Calculated properties

According to r2SCAN+rVV10, MoO₂(001) [P4₂/mnm] deposited on CaHBr(001) [P4/nmm], lattice match 2 (remark: this method failed a lab check: work of separation) has a work of separation of 0.306 J m⁻². At the r2SCAN+rVV10 level, BaPd(010) [Cmcm] deposited on CoB(110) [Pnma] shows a work of separation of 2.29 J m⁻², a shortest interatomic distance across the interface of 2.05 Å and a contact potential difference (CPD) of -3.21 eV. At the r2SCAN+rVV10 level, VB(010) [Cmcm] deposited on Cu₂O(110) [Pn-3m] (remark: this method failed a lab check: work of separation) shows a work of separation of 4.05 J m⁻². According to r2SCAN+rVV10, Cu₃Au(111)/La₂SiO₅(−101) (remark: this method failed a lab check: a work of adhesion's change between two substrates) has a work of separation of 0.940 J m⁻², a work of adhesion (capped at twice the metal surface energy) of 0.937 J m⁻² and a wetting angle θ of 115 deg. According to r2SCAN+rVV10, Pd(111) on LaScO3(001) (orthorhombic perovskite structure) (remark: this method failed a lab check: a work of adhesion's change between two substrates) has a work of separation of 1.50 J m⁻², a work of adhesion (capped at twice the metal surface energy) of 1.50 J m⁻² and a wetting angle θ of 102 deg. At the r2SCAN+rVV10 level, TiSe(10-10) [P6₃/mmc] deposited on Cu(111) [Fm-3m], lattice match 2 shows a work of separation of 1.48 J m⁻², a shortest interatomic distance across the interface of 2.30 Å and a contact potential difference (CPD) of -0.977 eV. According to r2SCAN+rVV10, Rh(111) [Fm-3m] deposited on Lu₂SiO₅(11-1) [C2/c] (remark: this method failed a lab check: work of separation) has a work of separation of 1.36 J m⁻². According to r2SCAN+rVV10, Cm InGa3N4(010) [wurtzite (11-20)] on P63mc InN(10-10) has a work of separation of 1.84 J m⁻², a shortest interatomic distance across the interface of 1.57 Å and an interface dipole barrier of -0.0406 eV. According to r2SCAN+rVV10, RbAlF₄(100) [P4/mbm] deposited on Li₃PO₄(110) [Pnma], lattice match 2 has a work of separation of 0.871 J m⁻², a shortest interatomic distance across the interface of 1.73 Å and an interface dipole barrier of -0.403 eV. At the r2SCAN+rVV10 level, RuGa₂(001) [Fddd] deposited on GaAs(111)B [F-43m] shows a work of separation of 1.47 J m⁻², a shortest interatomic distance across the interface of 2.27 Å and an interface dipole barrier of 0.0343 eV. At the r2SCAN+rVV10 level, RbLaS₂(10-14) [R-3m] deposited on MoTe₂(0001) [P6₃/mmc] shows a work of separation of 0.333 J m⁻², a shortest interatomic distance across the interface of 3.67 Å and an interface dipole barrier of -0.305 eV. At the r2SCAN+rVV10 level, Pd(100) [Fm-3m] deposited on Ti₂C(100) [Fd-3m] shows a work of separation of 4.20 J m⁻², a shortest interatomic distance across the interface of 2.12 Å and a contact potential difference (CPD) of 1.34 eV. According to r2SCAN+rVV10, FeAl₃Si₂(110) [Pbcn] deposited on Ru(0001) [P6₃/mmc] has a work of separation of 4.33 J m⁻², a shortest interatomic distance across the interface of 2.31 Å and a contact potential difference (CPD) of -0.617 eV. At the r2SCAN+rVV10 level, Fm-3m NaBr(110) on R-3m RbDyS2(10-14), fit 2 shows a work of separation of 0.436 J m⁻², a shortest interatomic distance across the interface of 2.69 Å and an interface dipole barrier of -0.196 eV. According to r2SCAN+rVV10, TaN(10-10) [P-6m2] deposited on Cu₂HgSiTe₄(001) [I-42m] (remark: this method failed a lab check: work of separation) has a work of separation of 0.622 J m⁻². According to r2SCAN+rVV10, TiN(001)/W₂C(111) has a work of separation of 2.85 J m⁻², a work of adhesion (capped at twice the metal surface energy) of 2.85 J m⁻², a wetting angle θ of 53.3 deg and an interfacial separation of 1.75 Å.